First-principles data

## VMoNi14 (Imm2)
LDA (VWN) results
remark: doubtful: it includes the strain energy of another functional's geometry
ΔH_mix relative to VNi7 (P-6m2) and MoNi7 (P-6m2): -0.959 meV per atom